{"compound": "the reaction Ir(MeCp)(cod)* → Ir(MeCp)* + cod* on Ir(100)", "system": "cod: 1,5-cyclooctadiene", "method": "harmonic transition-state theory on r2SCAN+rVV10//rev-vdW-DF2", "remark": "the same calculation in rev-vdW-DF2 missed its lab check on barriers; the path may rise further; only an estimate, as no saddle converged", "log10 of the forward rate constant in s⁻¹ (200 °C)": -1.3, "log10 of the forward rate constant in s⁻¹ (300 °C)": 1.3, "log10 of the forward rate constant in s⁻¹ (400 °C)": 3.1, "log10 of the backward rate constant in s⁻¹ (300 °C, per site at unit coverages)": -32.9, "log10 of the reaction probability per collision from the gas (300 °C)": 0.0}
{"compound": "cleavage of N2H4* into NH2NH* and H* on the (0001) face of ruthenium predosed with 3.1 Me-amd per square nanometre", "system": "1.59 nm² cell, Me-amd: N,N'-dimethylacetamidinate", "method": "harmonic transition-state theory on RPBE//rev-vdW-DF2", "remark": "the reactant is unbound in this method, so this means little", "log10 of the forward rate constant in s⁻¹ (200 °C)": 5.8, "log10 of the forward rate constant in s⁻¹ (300 °C)": 7.1, "log10 of the forward rate constant in s⁻¹ (400 °C)": 8.0}
{"compound": "HCOOH* dissociation into HCO* and OH* on I-precovered Mo(110) (5.3 I/nm²)", "system": "lateral cell area: 1.12 nm²", "method": "harmonic transition-state theory on rev-vdW-DF2", "remark": "this method missed its lab check on clean surfaces' barriers; the layer rearranges into a higher form than its reference, and a lower one may exist", "log10 of the forward rate constant in s⁻¹ (200 °C)": 10.7, "log10 of the forward rate constant in s⁻¹ (300 °C)": 11.1, "log10 of the forward rate constant in s⁻¹ (400 °C)": 11.5, "log10 of the backward rate constant in s⁻¹ (300 °C, per site at unit coverages)": -0.4}
{"compound": "dissociation of adsorbed RuH2(PF3) into adsorbed RuH(PF3) and H on the Al/Ru-terminated RuAl(110) surface", "method": "harmonic transition-state theory on rev-vdW-DF2", "remark": "this method missed its lab check on barriers; a ligand is bound by another atom than usual", "log10 of the forward rate constant in s⁻¹ (200 °C)": 12.4, "log10 of the forward rate constant in s⁻¹ (300 °C)": 12.6, "log10 of the forward rate constant in s⁻¹ (400 °C)": 12.7, "log10 of the backward rate constant in s⁻¹ (300 °C, per site at unit coverages)": 9.3}